First-principles data

lone Cu adatom on pristine Si(100) (asymmetric dimers, p(2×2) periodicity) by r2SCAN+rVV10 -> shortest distance to an Si atom at the transition state of the lowest-barrier hop 2.25 Å, zTS − z_top(clean) for the lowest-barrier hop 1.34 Å, Bader charge at the saddle point of the lowest-barrier hop -0.05 e, absolute value of the Hirshfeld-projected spin moment on the adatom, easiest-hop TS 0.19 Bohr magnetons